Simulation summary

We ran PBEsol on the band of the bend of OH bonded to Si (mixed with the Si-O stretch of OH bonded to Si; the 2nd highest in wavenumber of 3 such; one mode per cell) at the reacting site before the step O-H* + (O)2Hf(NEtMe)2* → (O)3Hf(NEtMe)* + HNEtMe (earlier: Hf(NEtMe)4 binds at O-H and loses NEtMe as HNEtMe, then the grafted group loses NEtMe as HNEtMe to another O-H) on a-SiO₂ (4.1 OH/nm²) (slab model with a cell area of 1.5 nm²) (remark: not checked against measurements; one small patch, and a learned potential made the glass) and found that its infrared intensity per cell for polarization perpendicular to the surface is 4.4 km/mol.
We ran HSE06 ΔSCF on r²SCAN+rVV10 geometries on a surface Si atom (bonded to 3 Si, and to O of the adsorbate; 1.5 Å below the adsorbate-free surface's top heavy atom) beside reacted Si(OEt)4 (split into C6H15FO3Si (with F from the slab, with no bond to the surface) and C2H5O (on Si)) on fluorine-passivated Si(100)-2×1 surface with a single F on every dimer atom (0.85 nm⁻² coverage) (remark: its lab check passed, but had no case like this; other products may be lower) and found that its E_B(Si 2p3/2) (adsorbate-free surface E_vac = 0, calibrated to one experimental line) is 106.36 eV and its Si 2p3/2 BE shift from the substrate signal is 0.64 eV.
We ran r²SCAN-D4//ωB97X-D3(BJ) on the product complex of the gas-phase protolysis Ir(cod)Cp + N2H4 → Ir(NH2NH)(cod) + CpH (singlet; cod: 1,5-cyclooctadiene) (remark: not checked against measurements) and found that its enthalpy change from the free reactants at 298 K is 44.3 kJ/mol.
We ran LDA on perovskite CaTiO₃ with 6 Ca replaced by Nd and 6 Ti by Al in a supercell of 8 formula units (one quasirandom cell at its zero-stress lattice parameters, Pm space group, pseudocubic axes ordered a ≤ b ≤ c) (remark: not checked against measurements; includes local shifts around the defects) and found that its average polar displacement of Ti along a is 0.000 Å, its site-averaged Ti polar displacement δ_b is 0.047 Å, its average polar displacement of Ti along c is 0.054 Å and its ionic polarization P_ion (nominal charges) is 0.7 μC/cm2.
When a carbon dopant on an oxygen site neighboring a nitrogen dopant on an oxygen site in HZO [Pc] (polar orthorhombic phase, Hf and Zr in alternate (001) planes, charge 0, spin 1/2, on the O site with 2 Hf and 2 Zr at a mean 2.19 Å and the O site with 2 Hf and 2 Zr at a mean 2.19 Å, about C1 symmetry, nucleus: C with 1 N at 1.43 Å, 2 Zr at 2.19 to 2.20 Å and 2 Hf at 2.38 to 2.60 Å, part of the defect and with the most spin) is calculated with r²SCAN on HSE06 geometries, the Voronoi spin population of the atom is 0.536 electrons.
When the gas-phase conversion of MoF₅ to Mo(CH₃O)F₄ via protonolysis by CH₃OH with release of HF is calculated with ωB97X-D3(BJ), the r(Mo–O) for the bond formed in the first product is 1.81 Å, the MBO of the newly formed Mo–O bond in product 1 is 1.14, the Hirshfeld charge of Mo in the first product is 1.02 e, the interatomic distance R(H-F) of the newly created bond in the second product is 0.93 Å and the Mayer bond order between the newly bonded H and F atoms in the second product is 0.97.
We ran B3LYP-D4/C-PCM on the first transition state in the aqueous oxidation of the Si-P bond of Si(OH)3-PH2 (a cluster model of phosphorus-doped silicon) by peracetic acid (3 further explicit waters, etchant at 1 mol/L, multistep oxidation; at this point: P-O forms, O-O breaks and H transfer) and found that its Si(central)–P(leaving) bond length is 2.262 Å and its imaginary-mode frequency ν_i (magnitude) is 501 1/cm.
When Ru(acac)3* → Ru(acac)2* + acac* on Si-precovered Ru(0001) (12.6 Si/nm²) (1.59 nm² cell, acac: acetylacetonate) is calculated with optB88-vdW//rev-vdW-DF2 (remark: the same calculation in rev-vdW-DF2 missed its lab check on clean surfaces' barriers; the layer has a lower arrangement that the search missed; the search may have missed a lower arrangement of the layer; the path may rise further; only an estimate, as no saddle converged), the energy of the activated complex relative to the reactant in the gas phase is -0.57 eV.